Simulation summary

According to DFT-PBEsol, the (001) surface of GeO2 [I41/amd] (11.4 Å film) has a surface energy σ of 1.89 J/m^2. At the PET-MAD-S 1.6+D3(BJ) (machine-learned potential) level, the (001) face of B1 ScN (9.0 Å thick layer) shows a surface energy σ of 1.81 J/m^2. According to DFT (LDA), the (001) face of NaCl-type CdS (16.2 Å thick layer) has a surface energy σ of 0.48 J/m^2. At the DFT-PBE level, the (010) surface of GeSiN2O [Cm] (6.0 Å film) shows a surface energy σ of 1.75 J/m^2.